At the PBEsol level, Sc4Ru3Pd (P4/mmm) shows a DOS near EF (about ±0.4 eV) of 0.590 states/eV per atom.

At the r2SCAN level, Mg4ScRh5 (P4/mmm) shows a DOS near EF (about ±0.4 eV) of 0.489 states/eV per atom.